With r2SCAN, we obtain for VRhAl5 [P4/mmm] a DOS at the Fermi level of 0.38 per eV per atom.
With r2SCAN+rVV10, we obtain for PtIrTe<sub>4</sub> [P2/m] an elastic tensor component C<sub>11</sub> of 63.0 GPa, an elastic tensor component C<sub>12</sub> of 30.3 GPa, an elastic tensor component C<sub>13</sub> of 31.9 GPa, an elastic tensor component C<sub>22</sub> of 163 GPa, an elastic tensor component C<sub>23</sub> of 55.3 GPa and an elastic tensor component C<sub>33</sub> of 162 GPa.
Calculations on ScMnCo [Imma] with r2SCAN yield a bulk modulus B of 106 GPa.
Calculations on cubic Yb<sub>2</sub>O<sub>3</sub> with r2SCAN yield an average Bader volume of Yb of 12.7 Å3 and an average Bader volume of O of 15.0 Å3.
With r2SCAN+rVV10, we obtain for CsAlH [R-3m] a Cs-site V<sub>zz</sub> of 3.10 ×10²¹ V/m², an electric field gradient asymmetry η at the cesium nucleus of 0.00, an absolute value of eQV_zz/h at the cesium nucleus of 0.257 MHz, a highest zero-field quadrupole resonance frequency of the Cs nuclei of 0.055 MHz, an Al-site V<sub>zz</sub> of 0.59 ×10²¹ V/m² and an electric field gradient asymmetry η at the aluminum nucleus of 0.00.
Calculations on Na<sub>2</sub>TlCeI<sub>6</sub> [R3] with r2SCAN+U shifted to the HSE06 gap yield an E<sub>onset</sub> (direct absorption, α = 1/μm) of 4.10 eV, a calculated absorption onset energy minus bandgap of 0.26 eV, an E<sub>onset</sub> (direct absorption, α = 10/μm) of 5.33 eV, an α at 589 nm (direct transitions only) of 0.00 per μm and a theoretical maximum power conversion efficiency of a 0.5 μm thick solar cell from direct absorption of 0.0 %.
Calculations on RbAg<sub>2</sub>PSe<sub>2</sub>S<sub>2</sub> [C2] with r2SCAN+rVV10 yield an average Bader volume of Rb of 25.2 Å3, an average Bader volume of Ag of 21.9 Å3, an average Bader volume of P of 12.6 Å3, an average Bader volume of Se of 29.9 Å3 and an average Bader volume of S of 25.8 Å3.
With r2SCAN, we obtain for Rh4ZnIn3 [P4/mmm] a volume-specific absorption cross-section σ<sub>abs</sub>/V of a small sphere in H₂O (400–700 nm) of 19 μm²/μm³ and a volume-specific absorption cross-section σ<sub>abs</sub>/V of a small sphere in H₂O (700–1350 nm) of 6.0 μm²/μm³.
Calculations on YMnInTe<sub>3</sub> [Pnma] with r2SCAN+rVV10 yield an Y-site V<sub>zz</sub> of 2.67 ×10²¹ V/m², an electric field gradient asymmetry η at the yttrium nucleus of 0.12, a Mn-site V<sub>zz</sub> of -1.83 ×10²¹ V/m², an electric field gradient asymmetry η at the manganese nucleus of 0.30, an absolute value of eQV_zz/h at the manganese nucleus of 14.6 MHz and a highest zero-field quadrupole resonance frequency of the Mn nuclei of 4.30 MHz.
With r2SCAN, we obtain for Mg14HfBi [P-6m2] a lightness in the CIE L*a*b* color space of 89, a color coordinate a* of 0.00, a CIE b* of -2 and a colour coordinate C* (CIELAB) of 2.
With r2SCAN+rVV10, we obtain for BaSrIrCu [R3m] a lightness in the CIE L*a*b* color space of 69, a color coordinate a* of 2, a CIE b* of -5 and a colour coordinate C* (CIELAB) of 6.
With r2SCAN+U, we obtain for MgTaMoO<sub>6</sub> [P4<sub>2</sub>nm] a Mg-site V<sub>zz</sub> of -1.28 ×10²¹ V/m², an electric field gradient asymmetry η at the magnesium nucleus of 0.50, an absolute value of eQV_zz/h at the magnesium nucleus of 6.14 MHz, a highest zero-field quadrupole resonance frequency of the Mg nuclei of 1.76 MHz, a Ta-site V<sub>zz</sub> of 22.2 ×10²¹ V/m² and an electric field gradient asymmetry η at the tantalum nucleus of 0.72.
Calculations on BaIrZn<sub>3</sub> [Imma] with r2SCAN yield a R at λ = 450 nm of 35 %, a R at λ = 550 nm of 38 %, a R at λ = 633 nm of 36 % and a R at λ = 650 nm of 35 %.
Calculations on BaLaTe<sub>4</sub> [C2/m] with r2SCAN+rVV10 yield a shear modulus of elasticity of 18.7 GPa, a Young's modulus E of 48.0 GPa, a Poisson coefficient of 0.28, a theoretical density of 6.05 g/cm^3, a bulk modulus of 35.3 GPa and a universal anisotropy of 1.4.
Calculations on KTaVO<sub>5</sub> [C2/c] with r2SCAN+U yield a DOS effective mass m<sub>d</sub>* of the conduction band of 3.8 mₑ, a 300 K effective density of conduction-band states N<sub>C</sub> of 1.8e+20 per cm³, a CB1–CB2 separation within the CBM spin channel of 0.00 eV, an effective mass (holes) of 7.0 mₑ, a m<sub>h</sub>* (DOS) of 11 mₑ and a valence-band effective DOS at 300 K of 9.1e+20 per cm³.
Calculations on AgZnScCl6 [P-31c] with r2SCAN yield a CBM effective mass of 4.90 mₑ.